1. α-cristobalite SiO2(101) with 4.9 single Si-OH groups per nm², reaction O-Zr(NMe2)3* + H2O → O-Zr(NMe2)2(OH)* + HNMe2 (co-reactant's ligand exchange; following O-H* + Zr(NMe2)4 → O-Zr(NMe2)3* + HNMe2; the grafted Zr is bonded to one O and one OH of the surface), 1.63 nm² cell: HSE06-D3(BJ)//r2SCAN+rVV10 (remark: not checked against measurements; the starting surface has a lower form) adsorption energy before reaction (negative if bound) -0.62 eV, reaction energy (from the separated reactants to the separated products, at the best site found) -0.62 eV
2. otherwise H-covered Si(110), reaction Ge2H6(g) → Ge2H5* + H* (dissociative adsorption) at two bonded surface atoms (bare Si and bare Si), 1.25 nm² cell: rev-vdW-DF2//r2SCAN+rVV10 (remark: not checked against measurements) adsorption energy before reaction (negative if bound) -0.52 eV, reaction energy (from the separated reactants to the product, at the best site found) -2.42 eV